[r2SCAN+rVV10] bare wurtzite ZnO(10-10), reaction H2 → H* + H* (dissociative adsorption), 1.34 nm² cell (remark: not checked against measurements): binding energy of the reactant to the surface (negative if bound) = -0.22 eV, E_product − E_separated reactants at the lowest-energy site found = -0.65 eV
[optB88-vdW//rev-vdW-DF2] the reaction Ni(iPr-amd)* → Ni(CH3CH(CH3)NC(CH3)NC(CH3)CH3)* + H* on Al-terminated NiAl(100), iPr-amd: N,N'-diisopropylacetamidinate (remark: the same calculation in rev-vdW-DF2 missed its lab check; the barrier may be too low, as DFT didn't follow the whole path): activation energy from the adsorbed reactant = 0.74 eV
[r²SCAN] Mg at the Mo(110)/TiN(111) coincidence interface with N-terminated TiN, one solute atom per 0.98 nm², matched at 14:13 surface cells, rotated by 0.8°, TiN strained by 0.2% and -2.7% (remark: this method missed its lab check; an idealized interface, with no sites tried inside the TiN; the fracture surfaces are metastable): Rice-Wang change in work of separation per solute atom, solute on the TiN fracture surface (negative if embrittling) = -2.62 eV, change in ideal work of separation per unit area on solute segregation, solute remaining on the TiN surface = -0.43 J/m²
[ωB97M-V/SMD//B3LYP-D4] the intermediate in the aqueous oxidation of the Si-Si bond of Si(SiH3)3-SiH3 (a cluster model of silicon) by H2O2 with F⁻, 3 further explicit waters, etchant at 1 mol/L, its parts already together, multistep oxidation; at this point: with the bond broken and nothing in its place: Wiberg bond order (WBO) of the silicon–silicon bond to the leaving group = 0.21, IAO charge on the central Si atom = -0.50 e, IAO partial charge of the leaving silicon atom = 1.00 e
[PBEsol with spin–orbit coupling + Landauer transport] Ru solute at the Σ5 (310)[001] STGB in bcc W, substituting for W, 6.3 solute atoms per nm² (remark: the same calculation in r2SCAN missed its lab check on pure metals' clean boundaries; the solute changed the boundary's structure; the functionals differ widely on the added resistance; may not be converged): Δγ_GB (specific resistance change from the clean GB) = 0.080 fΩ m², Sharvin-corrected specific resistance = 1.32 fΩ m², R̄ = 51.7 %, area-normalized Landauer conductance = 0.3901 ×10¹⁵ S/m²
[r²SCAN] a-InGaZnO (In:Ga:Zn = 10:1:1), In atom (bonded to 5 O; to 6 O without the defect; 2.58 Å from the defect) at interstitial H (charge +1; as a hydroxyl; nearest metals Ga at 2.4 Å, In at 2.6 Å, In at 2.8 Å, In at 2.9 Å and Zn at 3.2 Å) (remark: such values missed their lab check, which had only other elements; a learned potential made the glass; includes a lasting rearrangement of the glass): ¹¹⁵In quadrupolar coupling constant C_Q = 300 MHz, EFG tensor asymmetry = 0.03
[DFT-LDA] a bilayer of WSiGeN4 (N-Si-N-W-N-Ge-N from the bottom) on WSi2N4 sliding from AbBcBbA BcCaCcB to AbBcBbA CaAbAaC stacking, sites lettered from the bottom, anions in capitals, strained to a common lattice (remark: not checked against measurements; the LDA lacks long-range dispersion): interlayer binding energy (in AbBcBbA BcCaCcB stacking) = 9.92 meV/Å²
[r2SCAN+rVV10] N-covered Rh(111) at a coverage of 16.1 N atoms/nm², starting from the clean surface, 0.75 nm² cell (remark: a rebuilt layer, which a real surface needn't reach; r2SCAN+rVV10's magnetism here may be an artefact; this method missed its lab check on level shifts): work function (WF) = 5.71 eV, work function change relative to the unmodified surface = 0.47 eV